First-principles data

Task: estimate the r2SCAN result for CoPd (P-6m2) (-0.75% uniaxial strain along [0001]).
Answer: electronic density of states near the Fermi level (within about 0.2 eV) 0.920 states/eV per atom, Fermi-surface average of vF 3.681 10⁵ m/s, spin polarisation near the Fermi level -73.35 %, largest on-site spin moment 2.109 μB, strain energy per atom 0.672 meV atom⁻¹ and uniaxial stress σ (positive in tension) -2.235 GPa
In experiments on unstrained CoPd (phase not stated), the ordered moment is 1.97 μB (for Co, neutron diffraction).

Q: What does r²SCAN+rVV10 give for MnWO4 (P2/c) (+4.5% biaxial strain in the (100) plane, other dimensions held)?
A: The hole effective mass (harmonic mean over directions) is 1.150 mₑ and the largest on-site spin moment is 4.519 μB.
In experiments on unstrained MnWO4 (P2/c), the ordered moment is 4.42 μB (for Mn).

Q: What does PBEsol give for ScNbO₄ (No. 115) (pressure: 12 GPa)?
A: The unit cell dimension a is 3.433 Å, the lattice parameter c is 5.014 Å, the mass per unit volume is 5.672 g/cm^3 and the ⟨dNN⟩ is 1.995 Å.

Q: What does PBE give for TiVSi₂ (No. 65)?
A: The longest Ti–X distance (X = first-shell neighbor) is 2.881 Å.

Q: What does rev-vdW-DF2 give for Li₆F₅Br (No. 10)?
A: The calculated energy gap is 3.0 eV.

Task: estimate the SevenNet-0 (machine-learned potential) result for CaZn₂Cu₃ (No. 65) (ε_[100] = -3%, uniaxial).
Answer: strain energy per atom 2.472 meV atom⁻¹ and uniaxial stress σ (positive in tension) -1.748 GPa

Q: What does PBE give for MgZn₅S₆ (No. 8)?
A: The E_f is -0.9 eV/atom.

Task: estimate the MACE-MPA-0 (machine-learned potential) result for TiRuO₃ (No. 161).
Answer: cell volume per atom 10 Å³ per atom

Task: estimate the PBE+D3(BJ) result for SnZrNb2S8 (P3m1).
Answer: electronic density of states near the Fermi level (within about 0.4 eV) 0.342 states/eV per atom, Hill shear modulus 30.64 GPa, Young's modulus (Voigt–Reuss–Hill average) 74.34 GPa, C11 146.6 GPa, C12 32.52 GPa and C13 10.84 GPa

Task: estimate the PBE+U result for Ag₂Ti₈CrO₁₉ (No. 12).
Answer: unit cell dimension a 12.28 Å, lattice constant b 3.795 Å, lattice parameter c 16.01 Å and conventional unit cell angle β 103.7 °

Q: What does PBE+D3(BJ) give for NbW₃Se₆Te₂ (No. 6) (ε_[010] = -1.6%, uniaxial)?
A: The longest Te–X distance (X = first-shell neighbor) is 2.768 Å and the average Poisson strain is 0.259 %.

Task: estimate the PET-MAD-S 1.6 (machine-learned potential) result for BiSbTe₄ (No. 187).
Answer: cell volume per atom 33 Å³ per atom